First-principles data

- MgNiP in P4/nmm, no. 129, Ca_Mg center, 1 in every 16 substituted: r2SCAN+rVV10 density of states within about 0.4 eV of the Fermi energy 0.535 states/eV per atom
- Cd₂SnS₂Se (112̄0) in P3m1, no. 156, 7.9 Å thin film: SOGGA (remark: doubtful: it includes the strain energy of another functional's geometry) surface energy per unit area 0.48 J m-2
- Sc₄AgAuHgAl in C2/m, no. 12: OFR2 density of states within about 0.4 eV of the Fermi energy 0.766 states/eV per atom
- Ca₂Pt₃AlGe₄ in P4̄m2, no. 115, Vac_Pt (q = 0) center (4-fold site), 30-atom cell, chemical potentials of the pure elements: PET-MAD-S 1.6 (machine-learned potential) E_form 2.02 eV
- Au₂PdSn (100) in I4̄m2, no. 119, 4.1 Å thin film: PBEsol work function Φ 4.65 eV
- Pb₆S₅Se in P3̄m1, no. 164, I_S center (site 2 of 3), 1 in every 15 substituted: N12 calculated width of the largest electronic gap close to EF 0.574 eV, calculated gap between the highest occupied and lowest unoccupied levels 0.000 eV
- K2NiF4-type Ba₂SnO₄, Cu_Sn center, 1 in every 5 substituted: PBEsol0 calculated width of the largest electronic gap close to EF 2.739 eV, calculated gap between the highest occupied and lowest unoccupied levels 2.220 eV, cell spin magnetic moment 1 Bohr magnetons, maximum site-projected spin moment 0.555 Bohr magnetons
- BaAgZn₂ in R3m, no. 160: PBEsol elastic stiffness coefficient c13 20.90 GPa, elastic stiffness coefficient c33 62.51 GPa, elastic stiffness coefficient c44 6.69 GPa, polycrystalline Poisson's ratio ν (Hill average) 0.339, polycrystalline longitudinal sound velocity 3.158 km/s, isotropic aggregate VS 1.558 km/s
- As4SeS3Br4 in Cm: PET-OMat-S+D3(BJ) (machine-learned potential) (remark: doubtful: it relaxed to a cell whose proportions differ from the given one's by over 8%) cell volume per atom 25.5 Å3/atom
- Na4AgCuP2 in C2/m, Hg substituting for Cu, 1 in 4: r2SCAN unit-cell edge length a 7.015 angstrom, lattice parameter b 8.639 angstrom, cell length c 5.472 angstrom, average bond length at the dopant site (2 nearest neighbors) 2.440 angstrom, per-atom volume change ΔV/V0 1.964 %
- HfSn₃SSe₇ in P3m1, no. 156, Vac_Se (q = 0) center (site 2 of 7), 36 atoms per supercell: r2SCAN+D3(BJ) (remark: doubtful: the moment doesn't fit the electron count, so bands are partly filled on this k-mesh) cell spin magnetic moment 1.577 Bohr magnetons, maximum site-projected spin moment 0.321 Bohr magnetons
- B1 InP, Te_In center, 1 in every 27 substituted: EV93 (remark: doubtful) density of states within about 0.4 eV of the Fermi energy 0.370 states/eV per atom
- Sc₂HfZr₃Al₆ in Imm2, no. 44: PET-OMAD-S (machine-learned potential) isotropic aggregate VS 3.111 km/s, Debye temperature from elastic constants 388.2 K
- MgLa3Al2 in P4/mmm, (110) surface, 10.6 Å film: r2SCAN+SOC surface energy per unit area 0.86 J m-2
- CaTi2O4-type MgAl₂O₄, C_O center (next to 3 Al), x_C = 4.17%: BLYP (remark: doubtful) calculated width of the largest electronic gap close to EF 2.465 eV
- Lu₂S₂Te (010) in Immm, no. 71, 13.1 Å thin film: r2SCAN+D3(BJ)-ATM+SOC electron affinity 3.39 eV